triclinic NbTaLi8K2O10 [P1] by optB86b-vdW (remark: doubtful) → electron band mass 6.59 m₀
InAg3O2 [Cmme] by DFT (PBEsol) → density of states within about 0.4 eV of the Fermi energy 0.157 states/eV per atom
tetragonal Li2AuAsO4 [P-42m] by SevenNet-l3i5 (machine-learned potential) → ΔEf -1.29 eV/atom
trigonal GeBiSb3Te7 [P3m1], +2% biaxial strain parallel to (0001) by HSE06@PBE (remark: doubtful: the step to a band edge, which was taken from another method's bands, may not hold here) → calculated band gap Eg 0.26 eV